When tetragonal NaMg₂AlS₄ [I4̄2m, #121] ((100) plane strained biaxially by -2.4%) is calculated with DSH, the theoretical energy band gap is 5.5 eV.